Computed values

B1 MgO, technetium-on-magnesium substitution, charge -1, atom: O with 5 Mg at 1.98 to 2.08 Å and 1 Tc at 2.25 Å, 2.2 Å from the defect; DFT-r2SCAN; Bader charge of O (ground state): -1.60 e; change in the Bader charge of O (from the perfect crystal): 0.07 e
clean monoclinic ZrO2(-111) surface, Si atom (bonded to 2 H and 2 N, and to O of the surface) of intact adsorbed SiH2(NHtBu)2, 0.75 nm⁻² coverage; PBEsol ΔSCF on r²SCAN+rVV10 geometries (remark: its lab check passed, but had no case like this); core-level Si 2p3/2 binding energy (from the vacuum level of the adsorbate-free surface, calibrated to one measured line): 106.43 eV
amorphous In-Zn oxide (In:Zn = 1:2), O atom (bonded to 1 In and 3 Zn at 1.97 to 2.16 Å) (the higher in coupling of 2 such), defect-free, quenched sample 4; HSE06 on r²SCAN geometries (remark: such values missed their lab check; a learned potential made the glass); quadrupole coupling C_Q of ¹⁷O: -2.58 MHz
the reaction C2H2* → 2 CH* on Si-terminated Mo3Si(110) precovered with 17.7 Si per nm², 1.35 nm² cell; r²SCAN+rVV10//rev-vdW-DF2 (remark: the same calculation in rev-vdW-DF2 missed its lab check on clean surfaces' barriers; the surface itself rearranges; the search may have missed a lower arrangement of the layer; the barrier may be too low, as DFT didn't follow the whole path); activation barrier from the adsorbed reactant: 1.42 eV; energy of the transition state relative to the gas-phase reactant: -1.25 eV; energy of the transition state less that on the clean surface, both relative to the gas: 0.10 eV
(0001)-oriented hexagonal La2O3 with a hydroxylated surface (OH coverage: 10.0 nm⁻²), band of the bend of OH bonded to three La (the 3rd highest in wavenumber of 3 such; 2 modes per cell) at the reacting site after the step O-HfCl3* + H2O → O-HfCl2(OH)* + HCl (earlier: HfCl4 binds at O-H and loses Cl as HCl), in-plane cell area of 1.2 nm²; r²SCAN+rVV10 (remark: such values missed their lab check in r2SCAN+rVV10; one of several forms of this termination; the product may have lower forms; less sure, as it couples to atoms that were held); harmonic wavenumber of the band's lowest mode: 574 cm-1; harmonic wavenumber of the band's highest mode: 596 cm-1; harmonic wavenumber (as seen by a field normal to the surface): 595 cm-1; harmonic wavenumber (as seen by a field parallel to the surface): 581 cm-1
SiH3N(CH3)2 adsorbed on a silicon-terminated NiSi2(111) slab precovered with 15.6 nickel atoms per nm², in-plane cell area 1.15 nm²; rev-vdW-DF2; shortest bond from adsorbate N to surface Ni: 2.06 Å; shortest bond from adsorbate Si to surface Ni: 2.34 Å; shortest bond from adsorbate Si to surface Si: 2.79 Å; shortest bond from adsorbate H to surface Ni: 1.53 Å; C-N bond length within the adsorbate: 1.49 Å; N-Si bond length within the adsorbate: 1.85 Å
cubic Ni3Si (#221), vacancy-mediated migration of sodium, occupying the Ni lattice site, associated with a missing Ni atom; DFT-r2SCAN; Bader charge of Na (in the lowest state): 0.74 e; magnetic moment of Na (in the lowest state): 0 μB; relaxation volume (in the lowest state): 5.1 Å³; shortest Na-Ni distance (in the lowest state): 2.40 Å; shortest Na-Si distance (in the lowest state): 2.52 Å
gaseous ZrCl3(dmae), name: trichloro(2-dimethylaminoethoxo)zirconium; PBE0-D3(BJ)//ωB97X-D3(BJ) (remark: not checked against measurements); vertical ionization energy: 9.93 eV; adiabatic ionization energy (the cation is rearranged): 8.17 eV; vertical electron affinity: 0.31 eV; adiabatic electron affinity: 0.79 eV; anion vertical detachment energy: 1.27 eV
baddeleyite-type HfO2, complex of an indium-on-hafnium substitution and a tantalum-on-hafnium substitution, charge +1, spin 1/2, about C1 symmetry, nucleus: O with 2 Hf at 2.14 to 2.23 Å and 1 In at 2.20 Å, with the most spin; DFT-HSE06; net p spin on the atom (in its PAW sphere): 0.668 electrons
unsupported orthorhombic GeO2(110) film (α-PbO2 type, Pbcn, 4 cation layers), indexed with a = 4.3 Å, b = 5.3 Å, c = 4.8 Å, coverage of 2 H2O per 33 Å² on each surface; PBEsol on r²SCAN+rVV10 geometries (remark: not checked against measurements); energy relative to the bulk rutile (P42/mnm) phase and free H2O at 0 K: -41.7 meV per cation; energy of the crystal that it was cut from relative to the bulk rutile (P42/mnm) phase: 98.0 meV per cation
gas-phase protonolysis CpNi(NO) + CH3OH → Ni(CH3O)(NO) + CpH; ωB97X-D3(BJ) (remark: spin-contaminated); reaction entropy at 298 K and 1 bar: 38.3 J/(mol K); zero-point contribution to the reaction enthalpy: -4.5 kJ/mol
aqueous [Co(HSO4)(H2O)5]²⁺, octahedral, singlet, ligand bound by 1 sulfuryl O, protonated at sulfuryl O; ligand, in any protonation state: sulfate; ωB97M-V/SMD//B3LYP-D4 with no outer waters; intrinsic atomic orbital charge on Co: 1.52 e; intrinsic atomic orbital charge on the hydrogen sulfate ligand: -0.67 e; mean intrinsic atomic orbital charge per water ligand: 0.23 e; intrinsic atomic orbital charge on the most positive H: 0.464 e